{"formula": "silicon monovacancy near the interface of Si4O5N2 with the (001) face of silicon", "case": "d = 1.0 Å into Si from interface 1, site coordinated by 1 O and 3 Si atoms", "xc": "HISS", "remark": "one site in one model; one charge is only metastable; its rebonding leaves an atom further out short of a bond; the same calculation in HSE06 missed its lab check", "thermodynamic charge-state transition energy (+2/+1) from the top of the silicon valence band [eV]": -0.22}
{"formula": "SiO2/Si(001) (model 3)", "case": "Si dangling bond (backed by three Si, a centre of the Pb family) with added O near the interface, 0.9 Å from interface 1 on the Si side", "xc": "TASK", "remark": "one site in one model; a lower structure may be missing; the passivant also bonds to other atoms; includes a wider rearrangement of the stack; its rebonding leaves an atom further out short of a bond; the same calculation in HSE06 missed its lab check", "thermodynamic charge-state transition energy (0/-1) from the top of the silicon valence band [eV]": 0.99}